DFT results

PBE gives the point defect Cu<sub>Sr</sub> in rhombohedral strontium nitride chloride (Sr<sub>2</sub>NCl) (No. 166) (sublattice concentration 1/14) a calculated widest gap near the Fermi level of 1.508 eV and a calculated gap between filled and empty levels of 0.000 eV.